Simulation summary

MgBr4Cl5 [P1]; r2SCAN+rVV10; ρ_calc: 3.27 g/cm^3; E_hull (compound itself excluded from the hull): 50 meV per atom; cohesive energy (E_coh): 2.11 eV/atom
ordered Fe2Ge0.5Si0.5 [P4/nmm, #129]; DFT-r2SCAN; ρ_calc: 7.59 g/cm^3; cohesive energy (E_coh): 4.54 eV/atom; electronic density of states at the Fermi level N(EF): 0.75 per eV per atom